Computed values

HSE03 predicts that LuScNb2Si2 (space group P4mm) (remark: doubtful: it includes the strain energy of another functional's geometry) has an E_mix (ref. ScNbSi and LuNbSi, both P4/nmm) of 4.550 meV atom⁻¹.